Within GGA-PBEsol, AlAs3In2 in No. 119 (-3% uniaxial strain parallel to [110]) is found to have a min. optical phonon freq. at Γ (imag. as negative) of 41.50 cm-1.

Within GGA-PBE, a two-dimensional (2D) nanosheet of S2W (biaxial strain ε∥ = +2%) is found to have a min. optical phonon freq. at Γ (imag. as negative) of 280.3 cm-1.

GeSi in No. 160 ((0001) biaxial strain, ε∥ = +1%, ε⊥ = 0) was studied in GGA-PBE, where its min. optical phonon freq. at Γ (imag. as negative) equals 89.77 cm-1.

anatase HfO2 in No. 141 was studied in GGA-PBE, where its min. optical phonon freq. at Γ (imag. as negative) equals 114.4 cm-1.

Within MACE-MPA-0 (machine-learned potential), As3Cu4Mn4P in No. 38 (remark: not the ground state) is found to have a min. optical phonon freq. at Γ (imag. as negative) of 54.24 cm-1.

Within GGA-PBE, antifluorite Rb2S in Fm-3m (-3% biaxial strain in the (001) plane) is found to have a min. optical phonon freq. at Γ (imag. as negative) of 78.98 cm-1 and an ε∞ (isotropic average) of 3.210.

Within GGA-PBEsol, fluorite-type AuGa2 is found to have a min. optical phonon freq. at Γ (imag. as negative) of 147.8 cm-1.

MoSi2-type AlAu2 in No. 139 was studied in GGA-PBEsol, where its min. optical phonon freq. at Γ (imag. as negative) equals 91.55 cm-1.

Within GGA-PBEsol, Hg2SSe in No. 156 is found to have a min. optical phonon freq. at Γ (imag. as negative) of 19.51 cm-1.

Within GGA-PBEsol, Al2AsSb in No. 115 is found to have a min. optical phonon freq. at Γ (imag. as negative) of 73.97 cm-1.

Within PET-OMat-S (machine-learned potential), AlBN2 in No. 160 is found to have a min. optical phonon freq. at Γ (imag. as negative) of 308.4 cm-1.

Within PET-OMat-S (machine-learned potential), Co8Fe3Pd in No. 10 is found to have a min. optical phonon freq. at Γ (imag. as negative) of 75.66 cm-1.

Within r2SCAN+D3(BJ), gray Se ((0001) biaxial strain, ε∥ = +3%, ε⊥ = 0) is found to have a min. optical phonon freq. at Γ (imag. as negative) of 94.94 cm-1.

Within MACE-MPA-0+D3(BJ) (machine-learned potential), KNbSe3 in R3m is found to have a min. optical phonon freq. at Γ (imag. as negative) of 33.60 cm-1.

BaLi2Se2 in No. 139 was studied in LDA, where its min. optical phonon freq. at Γ (imag. as negative) equals 77.11 cm-1.

HgSTeZn in No. 160 was studied in MACE-MPA-0 (machine-learned potential), where its min. optical phonon freq. at Γ (imag. as negative) equals 28.33 cm-1.

Within MACE-MPA-0 (machine-learned potential), Al3GaTi4 in No. 47 is found to have a min. optical phonon freq. at Γ (imag. as negative) of 127.2 cm-1.

Within r2SCAN+SOC, a two-dimensional (2D) nanosheet of F4Si is found to have a min. optical phonon freq. at Γ (imag. as negative) of 184.6 cm-1.

Al2GaNSb2 in No. 156 was studied in PET-MAD-S 1.6 (machine-learned potential), where its min. optical phonon freq. at Γ (imag. as negative) equals 32.59 cm-1.

Bi2Cl8S2Zn3 in No. 12 was studied in PET-OMAD-S+D3(BJ) (machine-learned potential), where its min. optical phonon freq. at Γ (imag. as negative) equals -52.34 cm-1.

La2O6ScY in No. 156 was studied in MACE-MPA-0 (machine-learned potential), where its min. optical phonon freq. at Γ (imag. as negative) equals -51.67 cm-1.

Within MACE-MPA-0 (machine-learned potential), LaLuO6Sc2 in No. 155 is found to have a min. optical phonon freq. at Γ (imag. as negative) of -152.7 cm-1.

O4SbTa in No. 65 was studied in GGA-PBE, where its min. optical phonon freq. at Γ (imag. as negative) equals -187.7 cm-1.

Within MACE-MPA-0 (machine-learned potential), wurtzite InN in P63mc (+1.5% biaxial strain in the (0001) plane) is found to have a min. optical phonon freq. at Γ (imag. as negative) of 92.92 cm-1.